First-principles data

[LDA] wurtzite AlN with 8.33% Sc on the cation sublattice, zero pressure, one Al44Sc4N48 SQS: unit-cell dimension a = 3.125 angstrom, lattice parameter c = 4.952 angstrom